Computed values

tetragonal Al3CuRu2 in P4/nmm / HSE12s / electronic density of states near the Fermi level (within about 0.4 eV) 0.230 states/eV per atom
β-dysprosium dihydride / DFT-LDA / net magnetic moment μ 1.56 μ_B/atom
(100) tetragonal Cd4MgSe5 surface in I-4, 4.8 Å thick / HSE06 hybrid DFT / theoretical direct gap E_g,dir 2.596 eV
FeSi2 in P4/mmm, As substituting for Si, 1 in 16 / DFT (PBEsol) / lattice parameter along the a axis 2.689 Å / c lattice constant 5.108 Å / average distance from the dopant site to its 5 nearest neighbors 2.371 Å / volumetric strain based on volume per atom 0.959 %
delafossite cuprous aluminate in R-3m, Zr replacing Cu, 1 of 16 replaced / r²SCAN+rVV10 / net spin magnetization integrated over the cell 3 μB / maximum local spin moment 0.628 μB
trigonal S7Se3Sn4Ta in P3m1, Ga replacing Sn (site 3 of 4), 1 of 12 replaced / rVV10 / electronic density of states near the Fermi level (within about 0.4 eV) 0.264 states/eV per atom
(001) tetragonal CuRh surface in I4_1/amd, 11.1 Å thick / HSE06 hybrid DFT / electronic density of states near the Fermi level (within about 0.2 eV) 0.614 states/eV per atom
(11-20) rhombohedral Ag6Cu surface in R-3m, 5.7 Å thick / r2SCAN meta-GGA / surface energy 1.11 J/m^2
Sc2ZnZr, slab cut parallel to the (110) plane, roughly 9 angstroms thick, using the ordered phase's crystallographic axes / DFT-LDA / workfunction 3.73 eV
tetragonal AgAlS4Si in I-4, Pb replacing Al, 1 of 5 replaced / r2SCAN meta-GGA / lattice parameter along the a axis 5.755 Å / c lattice constant 9.612 Å / average distance from the dopant site to its 4 nearest neighbors 2.688 Å / volumetric strain based on volume per atom 3.180 %
(11-20) rhombohedral CoFe2Ni surface in R3m, 4.9 Å thick / HISS (remark: doubtful: the cells may differ in a second way, such as a distortion that only some of them made, so their differences needn't come from the stated change) / workfunction 3.91 eV
orthorhombic As2BiLi12P in Imm2 / SevenNet-0 (machine-learned potential) / bulk elastic modulus 37 GPa